According to r²SCAN, Hf₂N₂Te in No. 164 (elements: metals) has an E_form of the lowest-energy stoichiometric antisite pair of 8.04 eV.

At the r²SCAN level, BaAs in No. 189 (elements: metals) (remark: another defect is cheaper) shows an E_form of the lowest-energy stoichiometric antisite pair of 5.93 eV.

According to r²SCAN, Ag4Zn4Sn3O12 in R3m (elements: metals) has an E_form of the lowest-energy stoichiometric antisite pair of 1.76 eV.

At the r2SCAN+rVV10 level, InHg₂AgS₄ in No. 8 shows an E_form of the lowest-energy stoichiometric antisite pair of -0.07 eV.

At the r²SCAN level, GaTaNa₁₀P₆ in No. 7 (elements: metals) shows an E_form of the lowest-energy stoichiometric antisite pair of 0.10 eV.

According to r2SCAN+rVV10, Bi₂BaTe₄ in No. 62 (elements: metals) has an E_form of the lowest-energy stoichiometric antisite pair of 1.12 eV.

At the r²SCAN level, Y₄N₂Te₃ in No. 58 (elements: metals) shows an E_form of the lowest-energy stoichiometric antisite pair of 5.29 eV.

At the r²SCAN level, ScSi in No. 141 (elements: metals) (remark: another defect is cheaper) shows an E_form of the lowest-energy stoichiometric antisite pair of 4.67 eV.

According to r2SCAN+rVV10, Rh₂KSb₂ in No. 129 has an E_form of the lowest-energy stoichiometric antisite pair of 2.01 eV.

At the r²SCAN level, Al₂TbSi₂ in No. 164 (elements: metals) shows an E_form of the lowest-energy stoichiometric antisite pair of 1.46 eV.

According to r²SCAN, Co₃B in No. 62 (remark: another defect is cheaper) has an E_form of the lowest-energy stoichiometric antisite pair of 2.30 eV.

According to r²SCAN, C40 NbGe₂ (elements: metals) has an E_form of the lowest-energy stoichiometric antisite pair of 4.05 eV.

At the r²SCAN level, Al₃NiCo₄Fe₂ in No. 166 (elements: metals) shows an E_form of the lowest-energy stoichiometric antisite pair of 0.14 eV.

According to r²SCAN, CsGaPo2 in C2/c (elements: metals) has an E_form of the lowest-energy stoichiometric antisite pair of 2.68 eV.

According to PBEsol, CsCl-type FeSi (elements: metals) has an E_form of the lowest-energy stoichiometric antisite pair of 3.70 eV.

At the r2SCAN+rVV10 level, ReTe₂ in No. 2 (elements: metals) shows an E_form of the lowest-energy stoichiometric antisite pair of 5.17 eV.

At the r²SCAN level, A15 V₃Sb in No. 223 shows an E_form of the lowest-energy stoichiometric antisite pair of 3.22 eV.

According to r²SCAN, CaPoO₃ in No. 62 has an E_form of the lowest-energy stoichiometric antisite pair of 1.63 eV.

According to r2SCAN+rVV10, W₃TeSe₅ in No. 189 has an E_form of the lowest-energy stoichiometric antisite pair of 8.01 eV.

According to r²SCAN, Co3Ge2 in R-3m has an E_form of the lowest-energy stoichiometric antisite pair of 1.83 eV.

According to r2SCAN+rVV10, Ag₂BaGeS₄ in No. 23 (elements: metals) has an E_form of the lowest-energy stoichiometric antisite pair of 1.38 eV.

At the r²SCAN level, Ru₂PrSi₂ in No. 70 shows an E_form of the lowest-energy stoichiometric antisite pair of 3.46 eV.

At the r²SCAN level, Mg₂LaP₂ in No. 164 shows an E_form of the lowest-energy stoichiometric antisite pair of 3.03 eV.

According to r²SCAN, HfCuCsSe₂S in No. 63 (elements: metals) has an E_form of the lowest-energy stoichiometric antisite pair of 1.92 eV.

According to r²SCAN, PtMnSi in No. 62 (elements: metals) has an E_form of the lowest-energy stoichiometric antisite pair of 1.15 eV.

According to r²SCAN, ZrAgRbSeS₂ in No. 63 has an E_form of the lowest-energy stoichiometric antisite pair of 0.74 eV.

At the r²SCAN level, Nb₁₀Ge₇ in No. 162 shows an E_form of the lowest-energy stoichiometric antisite pair of 2.94 eV.

According to r²SCAN, CrB-type AlHf (elements: metals) has an E_form of the lowest-energy stoichiometric antisite pair of 2.24 eV.

At the r²SCAN level, PtSi2 in Pnnm shows an E_form of the lowest-energy stoichiometric antisite pair of 2.17 eV.

According to r²SCAN, Cu₂BaSe₂ in No. 139 (elements: metals) (remark: another defect is cheaper) has an E_form of the lowest-energy stoichiometric antisite pair of 2.57 eV.

At the r²SCAN level, Ru₂ThGe₂ in No. 139 (elements: metals) shows an E_form of the lowest-energy stoichiometric antisite pair of 3.51 eV.

According to r²SCAN, Ni₉Ca₂B in No. 191 (elements: metals) has an E_form of the lowest-energy stoichiometric antisite pair of 1.53 eV.